Computed values

In<sub>5</sub>Ga<sub>2</sub>As<sub>2</sub>Sb<sub>5</sub> (R3m, no. 160), neutral vacant antimony site (site 2 of 5), supercell of 42 atoms by r2SCAN+D3(BJ)-ATM => electronic DOS in a window of about ±0.4 eV centered on the Fermi energy 0.205 states/eV per atom